DFT results

Crystal & Space group & System & Functional & Remark & Result \\
\hline
Li2PtP2O7 & Imma & - & PET-OMat-S (machine-learned potential) & - & lowest optical phonon at the zone centre (negative if imaginary) 71.28 cm⁻¹ \\
CoAl$_5$ & P4/mmm, No. 123 & - & EAM (force field) & - & lowest optical phonon at the zone centre (negative if imaginary) 85.49 cm⁻¹ \\
AlB2-type TiB2 & P6/mmm & at 4 GPa & DFT (PBE) & - & lowest optical phonon at the zone centre (negative if imaginary) 522.0 cm⁻¹ \\
WReO$_6$ & - & 2D form & SevenNet-0 (machine-learned potential) & - & lowest optical phonon at the zone centre (negative if imaginary) 54.77 cm⁻¹ \\
LuTlPI & R3m & -1.2% biaxial strain in the (0001) plane & PBE+D3(BJ) & - & lowest optical phonon at the zone centre (negative if imaginary) 48.38 cm⁻¹ \\
HfSiO4 & I41/amd & +2.25% shear strain between [100] and [001] & DFT (PBE) & - & lowest optical phonon at the zone centre (negative if imaginary) 144.3 cm⁻¹ \\
TiHfSi$_4$ & F222, No. 22 & - & MACE-MPA-0 (machine-learned potential) & - & lowest optical phonon at the zone centre (negative if imaginary) 137.5 cm⁻¹ \\
SnGe$_2$Si$_3$N$_8$ & Pm, No. 6 & - & DFT (r2SCAN) & - & lowest optical phonon at the zone centre (negative if imaginary) 87.02 cm⁻¹; mean electronic relative permittivity 4.545; long-wavelength refractive index (mean over directions) 2.132 \\
SbSe3 & P4/mmm & +5.4% shear strain between [001] and [100] & PET-OMat-S (machine-learned potential) & - & lowest optical phonon at the zone centre (negative if imaginary) 38.35 cm⁻¹ \\
B2 MgAu & Pm-3m & -3% biaxial strain in the (111) plane & PET-OMat-S (machine-learned potential) & - & lowest optical phonon at the zone centre (negative if imaginary) 172.9 cm⁻¹ \\
BaLaScO4 & I4mm & - & SevenNet-0+D3(BJ) (machine-learned potential) & - & lowest optical phonon at the zone centre (negative if imaginary) -96.93 cm⁻¹ \\
Cd3Zn3SeTe5 & Cm & - & Stillinger-Weber (force field) & - & lowest optical phonon at the zone centre (negative if imaginary) 48.12 cm⁻¹ \\
PtMoS$_4$ & P-6m2, No. 187 & - & GFN1-xTB (tight binding) & doubtful: it relaxed to a cell whose proportions differ from the given one's by over 8% & lowest optical phonon at the zone centre (negative if imaginary) -114.4 cm⁻¹ \\
In4Ga4N3As5 & P3m1 & - & MACE-MPA-0 (machine-learned potential) & - & lowest optical phonon at the zone centre (negative if imaginary) -40.42 cm⁻¹ \\
MgZnSe2 & R-3m & +2% uniaxial strain along [0001] & DFT (PBE) & - & lowest optical phonon at the zone centre (negative if imaginary) 34.29 cm⁻¹ \\
Pt$_2$Pd$_2$GeSi$_3$ & Pm, No. 6 & - & PET-OMAD-S (machine-learned potential) & - & lowest optical phonon at the zone centre (negative if imaginary) 61.95 cm⁻¹ \\
GeSi$_2$O$_6$ & C2, No. 5 & +4.5% shear strain between [010] and [100] & rigid-ion Morse (force field) & - & lowest optical phonon at the zone centre (negative if imaginary) 137.2 cm⁻¹ \\
rutile TiO2 & P42/mnm & +0.5% biaxial strain in the (001) plane & GFN1-xTB (tight binding) & - & lowest optical phonon at the zone centre (negative if imaginary) -173.6 cm⁻¹ \\
InGaSSe & P-3m1, No. 164 & +3.6% biaxial strain in the (0001) plane, other dimensions held & PET-MAD-S 1.6+D3(BJ) (machine-learned potential) & - & lowest optical phonon at the zone centre (negative if imaginary) 18.86 cm⁻¹ \\
Tl & P63/mmc & - & PET-OMat-S (machine-learned potential) & - & lowest optical phonon at the zone centre (negative if imaginary) 25.60 cm⁻¹ \\
ScIrSi$_3$ & I4mm, No. 107 & - & MACE-MPA-0 (machine-learned potential) & - & lowest optical phonon at the zone centre (negative if imaginary) 91.35 cm⁻¹ \\
MgHgSe$_2$ & R3m, No. 160 & - & MACE-MPA-0 (machine-learned potential) & - & lowest optical phonon at the zone centre (negative if imaginary) 36.75 cm⁻¹ \\
SiGe & P3m1, No. 156 & at 4 GPa & DFT (PBEsol) & - & lowest optical phonon at the zone centre (negative if imaginary) 50.12 cm⁻¹ \\
Ga$_2$TeSe & P-3m1, No. 164 & -1.2% uniaxial strain along [0001] & PBE+D3(BJ) & - & lowest optical phonon at the zone centre (negative if imaginary) 21.60 cm⁻¹ \\